Calculated properties

BaRhBiO6 (P312) by SevenNet-l3i5 (machine-learned potential) -> bulk modulus B 72 GPa
(010) VCoGe surface (Pnma), 7.3 Å thick film by r2SCAN meta-GGA -> DOS within ~0.2 eV of EF 0.889 states/eV per atom
3R β-CuCNS (R3m), Te substituting for Cu, 1 in 8 by r2SCAN+rVV10 -> net spin magnetic moment per cell 1 Bohr magnetons
Ca3PtZn8 (R-3m), point defect In_Zn (6-fold site), 1/32 substitution by PET-OMAD-S (machine-learned potential) -> substitution energy E_sub 0.24 eV
(110) Heusler GdPd2In surface, 7.1 Å thick film by r2SCAN meta-GGA -> calculated VBM–CBM gap 0.00 eV
K2NiF4 (I4/mmm), (001) surface, 6.5 Å film by DFT (PBEsol) (remark: not the ground state) -> IP 3.72 eV
ordered Cd0.25Zn0.5Hg0.25S0.25Te0.75 (Amm2) by DFT (PBEsol) -> average volume per atom 28.6 A^3/atom
Ge (P43212), Ag substituting for Ge (site 1 of 2), 1 in 48 by vdW-DF2 (remark: doubtful: it includes the strain energy of another functional's geometry) -> substitution energy E_sub 1.32 eV
Pt4Ag (R-3m), (10-11) surface, 9.5 Å film by optPBE-vdW (remark: doubtful: it includes the strain energy of another functional's geometry) -> surface energy σ 1.72 J/m2
ilmenite-type CuVO3 (R-3), point defect Bi_V, 1/8 substitution by r2SCAN meta-GGA -> lattice parameter a 5.053 Å, c-axis length 13.92 Å, average nearest-neighbor distance at the 3-coordinate dopant site 2.206 Å, per-atom volume change ΔV/V0 4.096 %
AuGeTe4, slab model of the (100) surface, around 10 Å in thickness, indices relative to the ordered structure's axes, outermost Te exchanged for Se by HSE06 hybrid DFT -> work function Φ 5.66 eV
(010) Pb3CdSSe3 surface (Cm), 8.4 Å thick film by r2SCAN+rVV10 (remark: doubtful: it includes the strain energy of another functional's geometry) -> surface energy σ 0.44 J/m2